DFT (PBEsol) run on Ca-Mg-Pt compound CaMg2Pt [Pnma] finished: density of states within about 0.4 eV of the Fermi level = 0.477 states/eV per atom
r²SCAN+SOC run on palladium phosphide (Pd2P) [Cmc21] finished: density of states within about 0.4 eV of the Fermi level = 0.339 states/eV per atom
TPSS run on Y2H2BrI3 [P3m1], Li_i⁰ center, 32-atom host supercell, chemical potentials taken from the elemental phases (remark: doubtful: it includes the strain energy of another functional's geometry) finished: formation energy = 0.49 eV
hybrid DFT (HSE06) run on Ca-Au-Zn compound Ca3Au2Zn9 [C2/m], V_Zn⁰ center (9-fold site), cell size N_atoms = 28 finished: density of states within about 0.4 eV of the Fermi level = 0.349 states/eV per atom
HISS run on CsRbTlBi [Imm2], (010) surface, 12.5 Å film finished: calculated band gap = 0.46 eV
hybrid DFT (HSE06) run on K2HTiF7 [P21/m], Bi_Ti center, substituted fraction x = 1/4 finished: substitution energy = 8.46 eV
hybrid DFT (HSE06) run on Hf3Zr2C2N3(110) [I4mm], film thickness 4.6 Å finished: density of states within about 0.2 eV of the Fermi level = 0.337 states/eV per atom
AM05 run on barium rhodium bismuth oxide (BaRhBiO6) [P312] finished: largest spin moment on one atom = 0.987 μB
PBEsol+U run on potassium sodium iron oxide (K3NaFe2O8) [P-3m1] finished: largest spin moment on one atom = 1.640 μB
PET-OMat-S (machine-learned potential) run on Sc2Au4ZnGa [R-3m], (11-20) surface, 9.2 Å film finished: surface energy = 0.93 J/m²
PBEsol+D3(BJ) run on strontium dithionate [R3] (remark: doubtful: it includes the strain energy of another functional's geometry) finished: formation energy = -1.90 eV per atom
HSE03 run on tin diiodide [C2/m], isolated sheet, number of layers: 1 finished: calculated band gap = 2.53 eV [observed: bulk SnI2 (C2/m): band gap 2.4 eV]
TM run on cesium palladium antimonide (Cs2PdSb2) [C2/c], Au_Pd center, substituted fraction x = 1/6 (remark: doubtful: the moment doesn't fit the electron count, so bands are partly filled on this k-mesh) finished: calculated widest gap near the Fermi level = 0.749 eV, calculated gap between filled and empty levels = 0.000 eV
SCAN+rVV10 run on In6GaP6Sb [Cm], Ga_In⁰ center (site 1 of 6), 42-atom host supercell, chemical potentials taken from the elemental phases (remark: doubtful: it includes the strain energy of another functional's geometry) finished: formation energy = -0.01 eV
r²SCAN+SOC run on Ta-Ir-Cu compound TaIr2Cu [I4/mmm], (100) surface, film thickness 5.9 Å (remark: doubtful: it includes the strain energy of another functional's geometry) finished: surface energy = 3.04 J/m²
hybrid DFT (HSE06) run on Au-In compound AuIn3, slab cut parallel to the (100) plane, around 10 angstroms thick, outermost indium swapped out for tin finished: density of states within about 0.2 eV of the Fermi level = 0.400 states/eV per atom
DFT (PBEsol) run on hexagonal ZrO [P-62m], (10-11) surface, 5.2 Å film finished: work function = 3.24 eV
MVS run on BaSbAs [P3m1], (11-20) surface, 7.2 Å film finished: work function = 3.09 eV
hybrid DFT (HSE06) run on copper(I) tetracyanoborate [P-43m], Ti_Cu center, substituted fraction x = 1/4 finished: calculated widest gap near the Fermi level = 1.697 eV, calculated gap between filled and empty levels = 0.241 eV, net spin moment of the cell = 3 μB, largest spin moment on one atom = 1.540 μB
HISS run on strontium calcium sulfide (SrCa4S5) [C2/m], (010) surface, film thickness 8.1 Å finished: electron affinity = 1.71 eV
DFT (r2SCAN) run on indium gallium phosphide (InGa2P3) [C2], V_Ga⁰ center (site 1 of 2), cell size N_atoms = 36 finished: mean outward shift of the defect site's first shell of neighbours = -0.132 Å, largest shift of a host atom = 0.191 Å
DFT (PBEsol) run on sodium magnesium indium selenide (NaMg2InSe4) [I-42m] finished: mean electron effective mass = 0.20 electron masses
DFT (PBEsol) run on Pt-Cu-Al compound PtCu3Al4 [Im-3m] finished: reflectance at 589 nm = 69.09 %, refractive index at 589 nm = 2.954, extinction coefficient at 589 nm = 4.753, extinction coefficient at 193 nm = 2.058
DFT (r2SCAN) run on hafnium germanate [P4/nbm] (remark: doubtful: the cell and its end members may not have kept one structure) finished: energy of mixing from GeO2 and HfO2 in the Pbcn structure = 10.30 meV/atom
DFT (r2SCAN) run on Ba-Mn-Ga compound BaMnGa3 [P4/mmm], Zn_Ga center, substituted fraction x = 1/18 (remark: doubtful) finished: net spin moment of the cell = 0.000 μB, largest spin moment on one atom = 2.706 μB
MS-PBEl run on TaPt2 [Cmcm], (001) surface, 11.8 Å film (remark: doubtful: it includes the strain energy of another functional's geometry) finished: surface energy = 1.93 J/m²
r²SCAN+SOC run on Ca-Pt compound Ca5Pt2 [C2/c], (001) surface, film thickness 7.5 Å finished: density of states within about 0.2 eV of the Fermi level = 0.519 states/eV per atom
DFT (PBEsol) run on magnesium zinc phosphide (MgZn2P2), slab cut parallel to the (11-20) plane, thickness: approx. 8 Å, indexing: ordered cell, substitution: Be for outermost Zn finished: mean distance to the nearest neighbour = 2.277 Å, height between the outermost atoms = 5.907 Å, distance from a replaced site to the nearest atom of the rest of the film = 2.151 Å
r²SCAN+D3(BJ)-ATM run on HfAt4 [P-1], V_At⁰ center (1-fold site), Hf-rich environment, 30 atoms per supercell (remark: doubtful: it includes the strain energy of another functional's geometry) finished: formation energy = 1.01 eV
DFT (PBEsol) run on W5Mo4 [C2/m], (100) surface, 9.4 Å film finished: surface energy = 4.08 J/m²
HISS run on Sc3C [R-3m] finished: density of states within about 0.4 eV of the Fermi level = 0.741 states/eV per atom
AM05 run on Pd-Au-In compound Pd5AuIn3 [P63/mcm], V_Au⁰ center, cell size N_atoms = 36 finished: density of states within about 0.4 eV of the Fermi level = 0.364 states/eV per atom